Computed values

[PET-MAD-S 1.6 (machine-learned potential)] Ba3 La1 (P4/mmm, No. 123): stiffness matrix element C44 = 11.40 GPa, ν (Hill average) = 0.258, longitudinal wave velocity of the polycrystalline aggregate = 2.084 km/s, polycrystalline transverse sound velocity = 1.190 km/s, θD from elastic constants = 104.2 K
[PET-OMat-S (machine-learned potential)] As2 Sr2 Zn1 (P3m1, No. 156): stiffness matrix element C44 = 11.04 GPa, ν (Hill average) = 0.271, longitudinal wave velocity of the polycrystalline aggregate = 3.522 km/s, polycrystalline transverse sound velocity = 1.974 km/s, θD from elastic constants = 210.2 K